Formula & Symmetry & System & Method & Remark & Result & experimental value \\
\hline
Cd$_{3}$ZnS$_{4}$ & Cm, No. 8 & -1.2% [100] uniaxial strain & HSE06@PBE & - & theoretical bandgap 2.25 eV & - \\
WMo$_{3}$S$_{8}$ & - & two-dimensional (2D) nanosheet & DFT-PBEsol & - & theoretical bandgap 1.80 eV & - \\
nickel(II) telluride & - & two-dimensional (2D) nanosheet, fixed CuTe cell & DFT-PBEsol & - & theoretical bandgap 0.00 eV & - \\
elpasolite Na$_{2}$LiAlH$_{6}$ & - & +2% [110] uniaxial strain & DFT-PBEsol & - & static dielectric constant 12.4 & - \\
BiSbS$_{3}$ & C2, No. 5 & (100) plane strained biaxially by +3.6%, remaining dimensions unchanged & PBE+D3(BJ) & doubtful: it relaxed to a cell whose proportions differ from the given one's by over 8% & hole conductivity effective mass (directional harmonic mean) 0.739 mₑ; elastic strain energy 14.60 meV per atom; average in-plane stress (tensile positive) 2.396 GPa & - \\
WSn3S7Se & - & sheet & PET-OMat-S (machine-learned potential) & - & average in-plane Young's modulus of the sheet 60.56 N/m & - \\
Li$_{2}$PbNAs & P4/mmm, No. 123 & - & PET-OMAD-S (machine-learned potential) & - & volume per atom 16.0 Å³/atom & - \\
w-boron nitride & - & - & DFT (r2SCAN) & - & static dielectric constant 6.9 & BN (phase not stated): static permittivity 7.1 \\
HgZn$_{7}$Se$_{4}$S$_{4}$ & Pm, No. 6 & - & PET-MAD-S 1.6 (machine-learned potential) & - & volume per atom 21.9 Å³/atom & - \\
RbBe$_{2}$BO$_{3}$F$_{2}$ & R32, No. 155 & -2.4% equibiaxial strain in (0001) & PET-OMat-S+D3(BJ) (machine-learned potential) & - & elastic strain energy 11.99 meV per atom; average in-plane stress (tensile positive) -6.428 GPa & - \\
D019 Fe$_{3}$Ge & - & - & revTPSS & doubtful: it includes the strain energy of another functional's geometry & formation energy per atom -0.18 eV/atom & - \\
CaNi5 & P6/mmm & - & PET-OMat-S (machine-learned potential) & - & volume per atom 13.6 Å³/atom & - \\
MgCdZn$_{2}$S$_{4}$ & P3m1, No. 156 & - & DFT-PBE & - & incompressibility 60 GPa & - \\
MoGeSi & Cmmm, No. 65 & +2.4% [001] uniaxial strain & revPBE & - & theoretical bandgap 0.00 eV & - \\
Sn2SSe & R-3m & - & DFT (LDA) & - & VRH shear modulus G 34.53 GPa; aggregate Young's modulus Y (VRH) 87.80 GPa; elastic constant C$_{11}$ 108.7 GPa; elastic constant C$_{12}$ 33.19 GPa; elastic constant C$_{13}$ 50.72 GPa; elastic constant C$_{33}$ 88.90 GPa & - \\
alpha-PbO2-type tin dioxide & Pbcn, No. 60 & - & optB88-vdW & - & electron band mass 0.14 mₑ & SnO2 (P42/mnm): electron mass 0.3 m_e (density-of-states) \\